First-principles data

According to transition-state theory on HSE06-D3(BJ)//r2SCAN+rVV10, the reaction O-H* + O-Ta(NtBu)(NMe2)2* → (O)2Ta(NtBu)(NMe2)* + HNMe2 (later ligand exchange; following O-H* + Ta(NtBu)(NMe2)3 → O-Ta(NtBu)(NMe2)2* + HNMe2; the grafted Ta is bonded to one O of the surface) on amorphous SiO<sub>2</sub> with 4.1 × 10¹⁴ OH groups/cm² (1.45 nm² cell) (remark: r2SCAN+rVV10 missed its lab check on barriers; may be largely strain; one patch of a glass that a learned potential made) has a log₁₀(k/s⁻¹) for barrier crossing at 100 °C of 6.0, a log₁₀(k/s⁻¹) for barrier crossing at 200 °C of 7.2, a log₁₀(k/s⁻¹) for barrier crossing at 300 °C of 8.0 and a log₁₀(k/s⁻¹) for barrier crossing at 400 °C of 8.6.